DFT results

HfPt₂Cu, (100) slab, about 8 Å thick ({110} on the underlying tetragonal axes), with Zn for the outermost Cu
functional: MS-B86bl
average DOS within approximately ±0.2 eV of the Fermi level: 0.794 states/eV per atom